formula	system	functional	remark	result
pristine AlN (10$\bar{1}$0) facet	Si atom (in C4H12NSi; bonded to 2 C and N, and to N of the surface) of reacted SiMe2(NMe2)2 (split into C4H12NSi (on Al and N) and C2H6N (on Al)), 1.08 nm⁻² coverage	HSE06 ΔSCF on r2SCAN+rVV10 geometries	not checked against measurements; other products may be lower	core-level Si 2p3/2 binding-energy shift (relative to Si bonded to 2 N and 2 C in gaseous SiMe2(NMe2)2) 0.22 eV
Si(100)-(2×1), with one H on each dimer atom	etch step (*O)(*Si)(*SiH)SiF + HF(g) + H2O(g) → (*Si)(*SiH)SiF2···*OH + H2O(g) (HF adding across the Si-O back bond, with H2O as the proton's relay; O inserted in one of its back bonds), 1.18 nm² cell	rev-vdW-DF2//r2SCAN+rVV10	not checked against measurements	co-adsorption energy of both molecules before reaction (negative if bound) -0.86 eV; reaction energy (from the separated reactants to the separated products) 0.34 eV; reaction energy (from the separated reactants to the separated products, at the best site found) 0.13 eV; reaction energy (from the separated reactants to the adsorbed products, before desorption) -0.39 eV
bare W(110)	reaction Ru(tmm)(CO)3 → C7H5O3Ru* + H* (by C-H scission; Ru(tmm)(CO)3 = tricarbonyl(trimethylenemethane)ruthenium) at a full inhibitor layer of butanethiol (bound by BuSH → C4H9* + S* + ½ H2; 2.7 per nm²), 1.48 nm² cell, gas at 10 Pa	transition-state theory on r2SCAN+rVV10	not checked against measurements; an unconfirmed saddle; the inhibitors move aside, over an unknown barrier; with estimated vibrations	Arrhenius activation energy of the reaction from the adsorbed state (250 °C) 0.83 eV; log10 of the prefactor of the reaction from the adsorbed state in s⁻¹ (250 °C) 10.3; log10 of the rate constant of the reaction from the adsorbed state in s⁻¹ (250 °C) 2.4; log10 of the reverse rate constant in s⁻¹ (250 °C) 5.0; log10 of the reaction probability per collision (250 °C) -10.5
CoH(PF$_2$)* dissociation to Co(PF$_2$)* + H* on the CoAl(110) surface exposing both Al and Co	-	rev-vdW-DF2	-	Co-H distance in the transition state (breaking bond) 2.07 Å; magnitude of the transition state's imaginary frequency (rigid slab) 121 cm-1; net Bader charge on the adsorbate in the transition state -1.15 e; zero-point correction to the forward barrier -0.07 eV